First-principles data

Compound  Symmetry  Method  Energy at which direct absorption first reaches 1 per micrometre [eV]  Calculated onset energy in excess of the band gap E$_g$ [eV]  Energy at which direct absorption first reaches 10 per micrometre [eV]  Direct absorption coefficient at 589 nm [per μm]  Limiting efficiency of a 0.5-micrometre-thick solar cell based on the direct absorption spectrum [%]
orthorhombic RbPu$_2$Br$_7$  Cmmm  r²SCAN+rVV10 shifted to the HSE06 gap  3.11  0.11  4.45  0.00  2.7
AlSeI  Pca21  r²SCAN+rVV10 shifted to the HSE06 gap  3.90  0.05  4.10  0.00  0.1